DFT results

Formula  Symmetry  Functional  Result
CdReO4F  C2/m, No. 12  r2SCAN  mean Bader charge (Cd) 1.51 e; mean Bader charge (Re) 2.97 e; mean Bader charge (O) -0.93 e; mean Bader charge (F) -0.76 e
CaAlNbO5  C2/c  r2SCAN  mean Bader charge (Ca) 1.65 e; mean Bader charge (Al) 2.56 e; mean Bader charge (Nb) 2.95 e; mean Bader charge (O) -1.43 e
PbGdAgS3  C2/m, No. 12  r2SCAN  mean Bader charge (Ag) 0.38 e; mean Bader charge (Pb) 1.15 e; mean Bader charge (Gd) 1.92 e; mean Bader charge (S) -1.15 e
In2AsSe  P4/mmm, No. 123  r2SCAN  mean Bader charge (In) 0.89 e; mean Bader charge (As) -0.87 e; mean Bader charge (Se) -0.92 e
La3Y3Au4  Amm2  r2SCAN  mean Bader charge (La) 1.30 e; mean Bader charge (Y) 1.18 e; mean Bader charge (Au) -1.86 e
Ba3Pd4Sn2  C2/m, No. 12  r2SCAN  mean Bader charge (Ba) 1.25 e; mean Bader charge (Pd) -0.86 e; mean Bader charge (Sn) -0.16 e
RhBi3  Pnma, No. 62  r²SCAN+rVV10  mean Bader charge (Rh) -0.62 e; mean Bader charge (Bi) 0.21 e
K3SrCe2S6  C2/m, No. 12  r²SCAN+rVV10  mean Bader charge (K) 0.81 e; mean Bader charge (Sr) 1.52 e; mean Bader charge (Ce) 1.96 e; mean Bader charge (S) -1.31 e